| Crystal | Symmetry | Case | Method | Result |
|---|---|---|---|---|
| BeCu2SnSe4 | Fmm2 | - | r²SCAN | N(E) within ~0.4 eV of EF 0.140 states/eV per atom; energy relative to the I-4 ordering 12.66 meV/atom |
| Zr4Pd7Ge6 | Im-3m | - | PBEsol | N(E) within ~0.4 eV of EF 0.679 states/eV per atom |
| Rh2AgGe | Pm-3m | - | BLYP | N(E) within ~0.4 eV of EF 0.636 states/eV per atom; energy relative to the Fm-3m ordering -44.35 meV/atom |
| cubic SiTe2 | Pa-3, #205 | +1.6% uniaxial strain along [111], other dimensions held | r2SCAN+rVV10 | N(E) within ~0.4 eV of EF 0.570 states/eV per atom |